DFT results

We ran r2SCAN on interstitial H near the a-HfO<sub>2</sub>/a-Al<sub>2</sub>O<sub>3</sub> interface (1.9 Å into the amorphous Al2O3 from interface 1, bonded to 1 O at charge +1, bonded to 2 Al at charge -1) (remark: one site in one model; not converged with the cell's size; the same calculation in HSE06 missed its lab check) and found that its E<sub>t</sub> − E<sub>v</sub> (+1/-1), a-HfO<sub>2</sub> is 3.20 eV.
We ran TASK on missing O atom with H added, near the boundary of amorphous HfO<sub>2</sub> on amorphous SiO<sub>2</sub> (2.0 Å into the amorphous HfO2 from interface 1) (remark: one site in one model; a metastable level in HSE06; the passivant doesn't stay bonded at the defect; a nearby site is lower; a lower state of another sort isn't counted; includes a wider rearrangement of the stack; the same calculation in HSE06 missed its lab check) and found that its E<sub>t</sub> − E<sub>v</sub> (+3/+2), a-HfO<sub>2</sub> is 3.63 eV.